Calculated properties

Q: What does rev-vdW-DF2 give for CH2C(O)CHCCH adsorbed on the Al-terminated NiAl(100) surface (remark: this method missed its lab check)?
A: The formation energy taking CH4(g), H2O(g) and H2(g) as reference states is 3.25 eV.

Q: What does r2SCAN+rVV10//rev-vdW-DF2 give for Al(CH3)2ClI on η2-CuAl(001), Al/Cu termination, axes chosen so that b < c < a (remark: the same calculation in rev-vdW-DF2 missed its lab check)?
A: The formation energy relative to Al(s), CH4(g), HCl(g), HI(g) and H2(g) is -3.12 eV.

Q: What does r2SCAN meta-GGA give for Si on C's site near the interface of SiO2 on 4H-SiC(11-20) (0.5 Å into the 4H-SiC from interface 1, at a site bonded to 4 Si, Fermi level at the VBM of 4H-SiC, against Si and graphite) (remark: one site in one model; includes a wider rearrangement of the stack; involves a charge that breaks a bond of the interface's own; not checked against measurements)?
A: The E_form(q = +1) is 3.05 eV, the E_form(q = -1) is 6.04 eV and the E_form(q = -2) is 8.52 eV.

Q: What does RPBE//rev-vdW-DF2 give for CHCHCCCHCHCC adsorbed on the Rh (100) facet (remark: the same calculation in rev-vdW-DF2 missed its lab check)?
A: The E_f (vs. CH4(g), H2(g)) is 10.33 eV.

Q: What does r2SCAN meta-GGA give for Cl on O's site in amorphous In-Ga-Zn oxide (In:Ga:Zn = 1:4:1) (mean over sites, Fermi level at the conduction band minimum, against ½Cl2 and ½O2) (remark: a learned potential made the glass; not checked against measurements; some of its traps are shallow in r2SCAN, and may ionise in a larger cell)?
A: The E_form, charge state -1 is 3.30 eV.

Task: estimate the optB88-vdW//rev-vdW-DF2 result for adsorbed Ni atom on the Si-terminated (111) surface of NiSi2 carrying 10.4 preadsorbed Si per nm² (A = 1.15 nm²) (remark: the same calculation in rev-vdW-DF2 missed its lab check on clean surfaces).
Answer: E_form relative to bulk Ni 0.00 eV and shift in adsorption energy vs. the clean surface (positive if weaker) 0.23 eV

Q: What does optB88-vdW//rev-vdW-DF2 give for CH2CHCH adsorbed on the Si-terminated (011) surface of MnP-type RhSi (axes b < a < c) with 6.3 Cl per nm² adsorbed beforehand (A = 1.58 nm²) (remark: the same calculation in rev-vdW-DF2 missed its lab check on clean surfaces)?
A: The E_f (vs. CH4(g), H2(g)) is 3.05 eV and the shift in adsorption energy vs. the clean surface (positive if weaker) is 0.52 eV.

Task: estimate the RPBE//rev-vdW-DF2 result for NH2 adsorbed on Ir(211) precovered with 14.6 F per nm² (1.09 nm² cell) (remark: the same calculation in rev-vdW-DF2 missed its lab check on clean surfaces; the layer rearranges into a higher form than its reference, and a lower one may exist; the layer has a lower arrangement that the search missed).
Answer: E_f (vs. NH3(g), H2(g)) 0.27 eV and shift in adsorption energy vs. the clean surface (positive if weaker) 1.10 eV

Q: What does rev-vdW-DF2 give for CHC(C)NH2 adsorbed on CoSi2(110) exposing both Co and Si atoms (remark: this method missed its lab check)?
A: The formation energy taking CH4(g), NH3(g) and H2(g) as reference states is 3.78 eV.

Task: estimate the optB88-vdW//rev-vdW-DF2 result for HCO adsorbed on Ru(10-15) precovered with 1.8 PhEt per nm² (1.69 nm² cell, PhEt: ethylbenzene) (remark: the same calculation in rev-vdW-DF2 missed its lab check on clean surfaces).
Answer: formation energy taking CH4(g), H2O(g) and H2(g) as reference states 0.76 eV

Q: What does HSE06 hybrid DFT give for interstitial O near the interface of HfO2/SiO2 on Si(110) (3.5 Å into the amorphous HfO2 from interface 3, the second interface of SiO2 with HfO2, bonded to 1 Hf + 1 Si at charge 0, bonded to 2 Hf + 1 Si at charge -2, Fermi level at the VBM of Si, against O2 molecules) (remark: one site in one model; its depth differs with its charge; not checked against measurements)?
A: The E_form(q = -2) is 0.51 eV.

Q: What does r2SCAN+rVV10//rev-vdW-DF2 give for atomic Co adsorbed on Co/Si-terminated CoSi(100) precovered with 15.4 Si per nm² (1.56 nm² cell) (remark: the same calculation in rev-vdW-DF2 missed its lab check on clean surfaces; the surface itself rearranges; the layer is metastable; the slab's lower magnetic state isn't used)?
A: The E_form relative to bulk Co is -0.79 eV.

Task: estimate the rev-vdW-DF2 result for CCCC(CF)O on the θ-CuAl2(101) surface terminated by Al and Cu (remark: this method missed its lab check; the surface itself rearranges).
Answer: E_f (vs. CH4(g), H2O(g), HF(g), H2(g)) 9.28 eV

Q: What does rev-vdW-DF2 give for SiH3SiH2SiH2 adsorbed on Ni-terminated δ-Ni2Si(100) (axes b < a < c) precovered with 22.9 Ni per nm² (A = 1.05 nm²) (remark: this method missed its lab check on clean surfaces)?
A: The E_f (vs. SiH4(g), H2(g)) is -2.81 eV.

Q: What does HSE06 hybrid DFT give for N on O's site near the interface of SiO2 on the polar faces of Al0.25Ga0.75N (2.5 Å into the amorphous SiO2 from interface 2, the N face, (000-1), of Al0.25Ga0.75N against SiO2, at a site bonded to 2 Si, Fermi level at the VBM of Al0.25Ga0.75N, against N2 molecules and O2 molecules) (remark: one site in one model; includes a wider rearrangement of the stack; not converged with the cell's size; not checked against measurements)?
A: The E_form(q = +2) is 2.74 eV.

Q: What does rev-vdW-DF2 give for N(CH3)2_ad on the CoAl(110) facet terminated by both Al and Co in the presence of 14.3 preadsorbed aluminum atoms per nm² (A = 0.91 nm²) (remark: this method missed its lab check on clean surfaces)?
A: The formation energy taking CH4(g), NH3(g) and H2(g) as reference states is 0.41 eV and the shift in adsorption energy vs. the clean surface (positive if weaker) is -0.79 eV.